Calculated properties

compound & symmetry & system & functional & remark & result \\
\hline
3C-SiC & F-43m & Al migration by the interstitial mechanism, path: the lowest for long-range travel, charge +3 & hybrid DFT (HSE06) & not checked against measurements & lowest principal value of the saddle's elastic dipole less the ground state's orientation average (positive if it expands the crystal) -7.2 eV; middle principal value of the saddle's elastic dipole less the ground state's orientation average (positive if it expands the crystal) 6.9 eV; highest principal value of the saddle's elastic dipole less the ground state's orientation average (positive if it expands the crystal) 6.9 eV \\
Si-I & - & Au–Sb defect pair (Au_Si–Sb_Si), total magnetic moment 1 μB for q = +1 and 2 μB for q = 0 & HISS & the spin is unsure & mass-weighted displacement ΔQ between the charge states (+1/0) 1.91 amu^½ Å; largest displacement of an atom between the charge states (+1/0) 0.12 Å \\
clean (110) surface of molybdenum & - & reaction SiPh(OMe)3 → SiPh(OMe)2* + OMe* (SiPh(OMe)3 = trimethoxy(phenyl)silane), supercell area of 1.12 nm² & r²SCAN+rVV10 & crowded by its periodic images & Si-O distance at the transition state (a bond that the reaction breaks) 2.12 Å; lower bound on the transition state's imaginary frequency 194 cm-1; zero-point correction to the transition-state energy (relative to the separated reactants) -0.15 eV \\
amorphous indium gallium zinc oxide with an atomic ratio of In:Ga:Zn = 10:1:1 & - & O atom (bonded to 3 In; 3.78 Å from the defect) at an O vacancy (charge +2; the missing O was bonded to 3 In; nearest metals In at 2.4 Å, In at 2.6 Å, In at 2.9 Å, In at 2.9 Å and Zn at 3.2 Å) & HSE06 on r²SCAN geometries & such values missed their lab check; a learned potential made the glass & quadrupole coupling C_Q of ¹⁷O 5.50 MHz \\